Relaxed structures from a DFT study of Au on Si's site at the perfect screw dislocation in Si (Fd-3m)

They can include metastable forms and reference structures, such as a clean host or a free molecule. Learned potentials proposed many of the starting structures, and made any amorphous part.

The defect in the dipole's cell (AuSi575, charge -1), relaxed in r2SCAN:
576
Lattice="20.3435 -18.8596 1.9249 19.8426 18.8596 -1.9245 0 0 15.3992" pbc="T T T"
Si 28.892 9.813 -0.948
Si 13.286 8.964 -0.694
Si 26.655 9.079 -0.726
Si 13.281 6.609 -0.63
Si 15.507 9.769 -0.552
Si 24.412 13.01 -0.568
Si 17.764 5.874 -0.462
Si 24.436 5.931 -0.528
Si 19.974 9.039 -0.489
Si 22.195 9.846 -0.53
Si 15.506 12.127 -0.517
Si 22.189 12.204 -0.477
Si 19.982 6.683 -0.449
Si 17.723 12.933 -0.439
Si 17.792 3.52 -0.324
Si 17.699 15.288 -0.302
Si 19.909 16.106 -0.283
Si 15.735 0.362 -0.034
Si 39.039 0.379 0.03
Si 19.846 18.458 -0.032
Si 5.594 0.443 0.084
Si 28.792 0.513 0.331
Si 13.505 -2.813 0.355
Si 26.782 -2.682 0.445
Si 5.486 2.788 0.358
Si 34.515 3.459 0.405
Si 32.297 2.631 0.534
Si 11.321 -3.702 0.643
Si 7.718 3.513 0.604
Si 11.308 -6.022 0.72
Si 7.711 5.888 0.696
Si 29.133 -6.697 0.809
Si 30.015 6.663 0.859
Si 30.023 9.023 0.928
Si 9.056 -6.687 1.049
Si 9.926 6.658 1.042
Si 9.927 9.022 0.957
Si 31.378 -6.02 1.128
Si 27.761 6.004 1.176
Si 12.165 9.759 1.192
Si 25.546 9.851 1.248
Si 31.252 -3.714 1.294
Si 12.204 2.679 1.345
Si 27.748 3.686 1.256
Si 14.411 5.843 1.342
Si 25.545 12.215 1.308
Si 6.762 -2.664 1.382
Si 16.633 6.644 1.438
Si 23.324 6.71 1.409
Si 16.627 9 1.391
Si 23.318 9.067 1.378
Si 18.848 9.806 1.435
Si 14.387 12.908 1.398
Si 4.543 -3.486 1.507
Si 25.562 2.799 1.528
Si 14.425 3.485 1.487
Si 21.105 5.904 1.483
Si 18.839 12.162 1.481
Si 21.056 12.969 1.471
Si 33.47 -2.854 1.585
Si 10.284 -0.549 1.601
Si 18.917 2.734 1.635
Si 21.128 3.547 1.614
Si 21.026 15.323 1.614
Si 25.497 0.443 1.837
Si 33.403 -0.502 1.876
Si 16.782 -0.433 1.949
Si 23.335 -0.379 1.906
Si 35.644 0.329 1.946
Si 2.193 0.42 1.914
Si 12.404 0.354 1.878
Si 18.989 0.384 1.899
Si 6.674 -0.338 2.03
Si 19.15 -16.127 2.192
Si 21.363 -15.307 2.207
Si 21.285 -3.537 2.196
Si 16.833 -2.786 2.179
Si 23.496 -2.722 2.235
Si 21.348 -12.95 2.333
Si 19.092 -6.701 2.331
Si 21.311 -5.892 2.336
Si 14.621 -3.591 2.286
Si 35.636 2.682 2.282
Si 4.363 3.584 2.283
Si 16.878 -12.226 2.377
Si 23.567 -12.142 2.403
Si 16.876 -9.866 2.424
Si 23.573 -9.781 2.43
Si 19.098 -9.059 2.377
Si 14.633 -5.946 2.417
Si 28.034 -3.392 2.375
Si 14.655 -13.035 2.473
Si 25.812 -6.602 2.482
Si 10.154 -2.773 2.51
Si 12.414 -9.094 2.627
Si 25.793 -8.963 2.56
Si 12.418 -6.745 2.631
Si 28.038 -5.775 2.633
Si 31.149 3.467 2.581
Si 8.813 2.87 2.65
Si 31.153 5.835 2.709
Si 8.709 0.564 2.929
Si 28.809 0.562 2.872
Si 28.894 9.826 2.907
Si 7.935 -5.867 3.04
Si 11.059 5.853 3.034
Si 32.515 -6.752 3.105
Si 28.896 2.871 3.098
Si 7.946 -3.498 3.158
Au 30.233 -2.755 3.238
Si 11.061 3.486 3.177
Si 13.285 6.634 3.227
Si 26.664 6.714 3.165
Si 13.28 8.995 3.164
Si 26.663 9.072 3.151
Si 24.439 5.933 3.331
Si 15.507 9.779 3.3
Si 22.192 9.839 3.318
Si 15.502 12.136 3.337
Si 24.408 13.001 3.271
Si 17.758 5.868 3.386
Si 19.977 6.677 3.397
Si 19.971 9.033 3.358
Si 22.187 12.197 3.369
Si 17.719 12.94 3.415
Si 34.706 -3.595 3.465
Si 3.392 -2.716 3.489
Si 15.565 2.696 3.469
Si 17.781 3.511 3.521
Si 24.457 3.58 3.455
Si 36.919 -2.788 3.559
Si 22.248 2.767 3.56
Si 17.69 15.297 3.552
Si 19.901 16.108 3.572
Si 26.76 -0.332 3.702
Si 3.239 -0.375 3.827
Si 36.862 -0.434 3.804
Si 15.605 0.354 3.823
Si 22.297 0.416 3.824
Si 39.072 0.383 3.847
Si 19.826 18.459 3.841
Si 13.38 -0.46 3.926
Si 20.106 -0.403 3.852
Si 32.412 0.305 3.931
Si 5.405 0.44 3.901
Si 22.496 -16.089 4.104
Si 18.015 -15.358 4.149
Si 17.956 -3.571 4.117
Si 20.167 -2.755 4.092
Si 17.976 -5.926 4.249
Si 24.681 -3.473 4.211
Si 13.49 -2.805 4.204
Si 5.474 2.801 4.208
Si 18.002 -12.998 4.281
Si 24.696 -12.919 4.329
Si 20.224 -12.183 4.267
Si 20.224 -9.823 4.303
Si 22.448 -9.013 4.34
Si 15.758 -6.729 4.329
Si 22.453 -6.652 4.282
Si 26.927 -2.663 4.269
Si 30.274 -0.557 4.34
Si 34.504 3.473 4.267
Si 13.537 -12.248 4.443
Si 15.758 -9.086 4.364
Si 24.677 -5.836 4.367
Si 32.283 2.65 4.418
Si 26.919 -12.127 4.496
Si 13.539 -9.893 4.505
Si 26.928 -9.766 4.5
Si 11.258 -3.527 4.457
Si 7.659 3.694 4.487
Si 29.169 -6.607 4.637
Si 11.266 -5.903 4.556
Si 7.674 6.016 4.557
Si 29.155 -8.983 4.735
Si 30.021 6.646 4.699
Si 30.02 9.01 4.771
Si 9.932 9.053 4.795
Si 9.051 -6.67 4.906
Si 9.924 6.689 4.878
Si 31.42 -5.91 4.981
Si 27.804 5.882 5.045
Si 31.561 -3.567 5.088
Si 27.814 3.509 5.148
Si 12.16 9.804 5.051
Si 25.531 9.873 5.094
Si 6.771 -2.694 5.202
Si 12.213 2.648 5.221
Si 14.41 5.829 5.188
Si 16.628 8.998 5.239
Si 23.313 9.068 5.229
Si 25.531 12.227 5.16
Si 4.549 -3.502 5.344
Si 14.434 3.467 5.34
Si 21.098 5.906 5.331
Si 16.633 6.639 5.288
Si 23.316 6.711 5.259
Si 18.85 9.805 5.284
Si 18.844 12.163 5.328
Si 14.389 12.918 5.259
Si 21.064 12.973 5.319
Si 25.581 2.787 5.381
Si 33.711 -2.792 5.457
Si 8.689 0.535 5.45
Si 18.908 2.735 5.479
Si 21.12 3.551 5.459
Si 21.037 15.33 5.46
Si 6.571 -0.369 5.734
Si 16.78 -0.438 5.75
Si 33.668 -0.435 5.736
Si 18.969 0.383 5.722
Si 25.696 0.444 5.654
Si 23.471 -0.371 5.753
Si 2.192 0.416 5.812
Si 35.829 0.375 5.792
Si 12.299 0.323 5.872
Si 19.163 -16.125 6.033
Si 21.375 -15.312 6.05
Si 21.306 -3.527 6.045
Si 16.827 -2.788 6.017
Si 14.616 -3.597 6.129
Si 23.528 -2.716 6.082
Si 35.68 2.712 6.121
Si 4.357 3.578 6.138
Si 21.357 -12.955 6.179
Si 16.879 -12.218 6.23
Si 19.102 -9.051 6.228
Si 19.1 -6.694 6.182
Si 21.322 -5.884 6.184
Si 14.656 -13.026 6.332
Si 23.577 -12.147 6.251
Si 16.879 -9.859 6.275
Si 23.576 -9.789 6.278
Si 25.806 -6.634 6.332
Si 14.632 -5.951 6.257
Si 28.061 -3.477 6.343
Si 12.407 -9.093 6.448
Si 25.803 -8.998 6.404
Si 12.409 -6.735 6.432
Si 8.821 2.76 6.354
Si 28.034 -5.841 6.512
Si 10.161 -2.883 6.503
Si 31.121 3.471 6.456
Si 31.134 5.842 6.567
Si 10.265 -0.577 6.778
Si 30.365 -0.529 6.773
Si 28.891 9.812 6.75
Si 7.918 -5.863 6.898
Si 30.313 -2.854 6.92
Si 11.041 5.855 6.87
Si 32.499 -6.692 6.971
Si 7.914 -3.497 7.036
Si 11.029 3.485 6.994
Si 26.653 6.726 6.968
Si 13.283 8.974 6.993
Si 26.656 9.074 6.974
Si 28.913 2.754 7.102
Si 13.279 6.616 7.062
Si 15.506 9.771 7.149
Si 24.412 13.01 7.132
Si 17.764 5.875 7.237
Si 24.438 5.926 7.172
Si 19.974 9.039 7.21
Si 22.195 9.846 7.17
Si 15.505 12.128 7.185
Si 22.189 12.205 7.223
Si 3.412 -2.719 7.331
Si 15.582 2.7 7.325
Si 24.452 3.571 7.298
Si 19.983 6.682 7.25
Si 17.724 12.933 7.264
Si 34.77 -3.592 7.366
Si 36.959 -2.78 7.45
Si 22.239 2.766 7.399
Si 17.791 3.52 7.374
Si 17.724 15.288 7.418
Si 19.926 16.106 7.429
Si 32.413 0.335 7.627
Si 22.289 0.412 7.625
Si 13.569 -0.455 7.743
Si 3.368 -0.375 7.685
Si 20.083 -0.404 7.675
Si 26.672 -0.367 7.704
Si 36.874 -0.429 7.705
Si 15.734 0.359 7.663
Si 39.062 0.39 7.724
Si 19.85 18.458 7.67
Si 5.593 0.442 7.782
Si 20.161 -2.755 7.931
Si 22.488 -16.089 7.964
Si 18.044 -15.332 7.992
Si 17.948 -3.566 7.961
Si 18.018 -12.98 8.127
Si 20.236 -12.175 8.111
Si 20.23 -9.82 8.15
Si 22.448 -6.658 8.132
Si 17.969 -5.922 8.096
Si 24.665 -3.498 8.065
Si 13.502 -2.814 8.053
Si 28.774 0.55 8.063
Si 5.485 2.787 8.056
Si 34.529 3.478 8.105
Si 24.693 -12.925 8.188
Si 15.753 -9.084 8.214
Si 22.451 -9.014 8.187
Si 15.749 -6.727 8.179
Si 24.672 -5.856 8.217
Si 26.894 -2.697 8.182
Si 32.312 2.659 8.24
Si 13.523 -12.235 8.296
Si 11.317 -3.703 8.341
Si 7.717 3.512 8.302
Si 26.908 -12.121 8.394
Si 13.524 -9.87 8.352
Si 26.915 -9.769 8.38
Si 11.307 -6.022 8.418
Si 7.711 5.887 8.393
Si 29.155 -6.659 8.51
Si 29.151 -9.023 8.599
Si 30.014 6.666 8.557
Si 30.022 9.026 8.627
Si 9.055 -6.688 8.747
Si 9.926 6.655 8.737
Si 9.927 9.018 8.652
Si 31.37 -5.892 8.869
Si 27.761 6.007 8.883
Si 12.165 9.758 8.88
Si 25.547 9.85 8.947
Si 31.361 -3.519 8.98
Si 12.202 2.678 9.04
Si 27.749 3.688 8.963
Si 14.411 5.837 9.03
Si 25.545 12.214 9.007
Si 6.759 -2.665 9.083
Si 16.632 6.643 9.136
Si 23.324 6.709 9.107
Si 16.627 8.999 9.09
Si 23.318 9.066 9.077
Si 18.847 9.805 9.135
Si 14.381 12.909 9.099
Si 4.54 -3.487 9.208
Si 25.565 2.794 9.231
Si 14.425 3.481 9.181
Si 21.104 5.903 9.182
Si 18.839 12.161 9.183
Si 21.056 12.969 9.173
Si 33.592 -2.802 9.261
Si 10.283 -0.55 9.3
Si 18.915 2.734 9.332
Si 21.127 3.546 9.311
Si 21.03 15.323 9.326
Si 25.498 0.433 9.536
Si 33.487 -0.457 9.559
Si 16.781 -0.434 9.646
Si 23.334 -0.38 9.608
Si 2.196 0.418 9.615
Si 12.402 0.354 9.576
Si 18.987 0.383 9.594
Si 35.707 0.36 9.64
Si 6.671 -0.34 9.73
Si 19.159 -16.118 9.889
Si 21.37 -15.303 9.905
Si 21.285 -3.539 9.889
Si 16.829 -2.787 9.872
Si 23.499 -2.724 9.925
Si 21.351 -12.948 10.031
Si 19.093 -6.699 10.028
Si 21.311 -5.893 10.032
Si 14.617 -3.591 9.982
Si 35.657 2.705 9.98
Si 4.361 3.576 9.983
Si 16.885 -12.217 10.076
Si 23.569 -12.144 10.102
Si 16.879 -9.86 10.122
Si 23.57 -9.786 10.129
Si 19.101 -9.055 10.075
Si 14.633 -5.946 10.115
Si 14.662 -13.022 10.172
Si 25.796 -6.623 10.191
Si 28.045 -3.489 10.244
Si 10.154 -2.774 10.21
Si 12.414 -9.093 10.325
Si 25.79 -8.978 10.262
Si 12.418 -6.744 10.329
Si 8.811 2.866 10.349
Si 31.153 3.483 10.279
Si 28.033 -5.857 10.373
Si 31.151 5.846 10.409
Si 8.707 0.561 10.629
Si 28.788 0.567 10.557
Si 28.894 9.827 10.607
Si 7.935 -5.868 10.739
Si 11.059 5.846 10.731
Si 32.511 -6.751 10.79
Si 28.902 2.874 10.81
Si 13.286 8.972 10.845
Si 7.946 -3.498 10.857
Si 30.249 -2.775 10.924
Si 11.059 3.481 10.874
Si 13.289 6.617 10.916
Si 26.662 6.717 10.868
Si 26.662 9.074 10.853
Si 24.438 5.934 11.03
Si 15.504 9.776 10.999
Si 22.192 9.839 11.017
Si 15.498 12.134 11.036
Si 24.409 13.001 10.971
Si 17.757 5.866 11.084
Si 19.977 6.675 11.096
Si 19.971 9.032 11.057
Si 22.188 12.196 11.069
Si 17.715 12.939 11.115
Si 34.71 -3.595 11.176
Si 3.394 -2.718 11.196
Si 15.563 2.696 11.166
Si 17.78 3.51 11.219
Si 24.453 3.58 11.152
Si 36.922 -2.788 11.272
Si 22.243 2.768 11.258
Si 17.674 15.295 11.268
Si 19.89 16.106 11.282
Si 26.75 -0.337 11.42
Si 3.236 -0.378 11.531
Si 20.098 -0.402 11.548
Si 36.876 -0.434 11.511
Si 15.605 0.354 11.521
Si 22.288 0.418 11.521
Si 13.379 -0.46 11.624
Si 32.488 0.348 11.597
Si 5.402 0.436 11.603
Si 39.08 0.383 11.552
Si 19.82 18.456 11.551
Si 22.494 -16.092 11.804
Si 18.031 -15.345 11.848
Si 17.946 -3.572 11.81
Si 20.153 -2.755 11.779
Si 17.974 -5.926 11.947
Si 24.633 -3.487 11.915
Si 13.49 -2.805 11.903
Si 30.368 -0.563 11.871
Si 5.47 2.794 11.909
Si 18.009 -12.988 11.98
Si 24.688 -12.93 12.029
Si 20.228 -12.18 11.966
Si 20.223 -9.822 12.002
Si 22.445 -9.017 12.04
Si 15.756 -6.728 12.028
Si 22.439 -6.658 11.983
Si 26.854 -2.67 12.022
Si 34.516 3.483 11.966
Si 13.539 -12.243 12.143
Si 15.758 -9.085 12.064
Si 24.661 -5.85 12.072
Si 32.293 2.675 12.113
Si 26.911 -12.149 12.197
Si 13.54 -9.89 12.205
Si 26.911 -9.795 12.204
Si 11.259 -3.528 12.156
Si 7.655 3.684 12.189
Si 11.267 -5.903 12.255
Si 7.668 6.002 12.26
Si 29.141 -9.045 12.447
Si 29.145 -6.687 12.366
Si 30.019 6.65 12.401
Si 9.927 9.018 12.505
Si 30.02 9.013 12.472
Si 9.052 -6.669 12.606
Si 9.921 6.663 12.583
Si 31.4 -6.032 12.698
Si 27.802 5.886 12.748
Si 12.169 9.736 12.742
Si 31.398 -3.713 12.794
Si 25.531 9.876 12.794
Si 6.774 -2.696 12.904
Si 12.213 2.648 12.921
Si 27.811 3.512 12.853
Si 14.41 5.829 12.888
Si 16.628 8.996 12.937
Si 23.312 9.068 12.928
Si 25.531 12.229 12.86
Si 4.554 -3.502 13.047
Si 14.434 3.467 13.04
Si 21.096 5.907 13.031
Si 16.633 6.637 12.987
Si 23.314 6.712 12.958
Si 18.85 9.804 12.982
Si 18.844 12.162 13.027
Si 14.377 12.905 12.957
Si 21.064 12.972 13.018
Si 33.582 -2.824 13.105
Si 25.574 2.795 13.079
Si 8.689 0.533 13.151
Si 18.906 2.735 13.179
Si 21.117 3.552 13.159
Si 21.038 15.329 13.16
Si 33.65 -0.465 13.429
Si 6.571 -0.371 13.435
Si 16.777 -0.436 13.45
Si 18.966 0.383 13.421
Si 25.676 0.454 13.358
Si 23.453 -0.369 13.451
Si 2.187 0.412 13.517
Si 35.816 0.352 13.492
Si 12.301 0.323 13.572
Si 19.164 -16.126 13.735
Si 21.268 -3.532 13.735
Si 16.826 -2.787 13.716
Si 21.375 -15.315 13.752
Si 14.616 -3.596 13.829
Si 23.473 -2.716 13.771
Si 35.669 2.695 13.822
Si 4.353 3.571 13.84
Si 21.353 -12.959 13.88
Si 16.882 -12.215 13.93
Si 19.099 -9.053 13.928
Si 19.093 -6.697 13.882
Si 21.311 -5.888 13.884
Si 14.66 -13.019 14.033
Si 23.572 -12.156 13.952
Si 16.878 -9.858 13.975
Si 23.565 -9.8 13.979
Si 25.783 -6.656 14.035
Si 14.633 -5.951 13.958
Si 12.408 -9.092 14.149
Si 25.791 -9.018 14.106
Si 12.409 -6.734 14.133
Si 27.991 -3.504 14.061
Si 8.821 2.757 14.057
Si 28.006 -5.874 14.217
Si 10.165 -2.883 14.204
Si 31.119 3.471 14.156
Si 31.134 5.843 14.267
Si 30.352 -0.624 14.401
Si 10.267 -0.577 14.478
Si 7.919 -5.863 14.598
Si 11.042 5.848 14.578
Si 32.522 -6.786 14.657
Si 7.918 -3.497 14.737
Si 30.24 -2.942 14.651
Si 11.03 3.48 14.698
Si 26.65 6.732 14.668
Si 28.914 2.737 14.798
Si 3.413 -2.719 15.031
Si 15.581 2.704 15.028
Si 24.448 3.577 14.999
Si 34.656 -3.601 15.052
Si 36.881 -2.793 15.141
Si 22.237 2.768 15.099
Si 32.378 0.296 15.304
Si 22.281 0.415 15.328
Si 13.57 -0.453 15.444
Si 3.369 -0.375 15.387
Si 20.077 -0.403 15.376
Si 26.656 -0.351 15.394
Si 36.843 -0.443 15.416
Si 20.155 -2.754 15.636
Si 22.484 -16.094 15.667
Si 18.036 -15.344 15.694
Si 17.944 -3.566 15.664
Si 24.591 -3.506 15.737
Si 18.012 -12.989 15.828
Si 20.23 -12.182 15.812
Si 22.435 -6.665 15.832
Si 17.967 -5.923 15.798
Si 24.686 -12.934 15.89
Si 20.224 -9.826 15.851
Si 15.752 -9.085 15.916
Si 22.443 -9.02 15.888
Si 15.748 -6.727 15.88
Si 24.654 -5.86 15.915
Si 13.523 -12.236 15.997
Si 26.9 -12.135 16.096
Si 13.524 -9.871 16.053
Si 26.902 -9.788 16.082
Si 29.135 -9.051 16.3
